DFT results

At the PET-MAD-S 1.6 (machine-learned potential) level, As₅In₆Sb in P3m1 shows a second-order elastic constant C44 of 21.14 GPa, a νH of 0.298, a Vickers hardness (empirical model) of 3.801 GPa, an aggregate compressional wave velocity VP of 3.964 km s⁻¹, an aggregate shear-wave velocity VS of 2.125 km s⁻¹ and a Debye temperature from elastic constants of 228.9 K.

According to DFT (r2SCAN), BeZnSi2P4 in I-4 (remark: doubtful) has an electron effective mass m* of 0.41 m_e.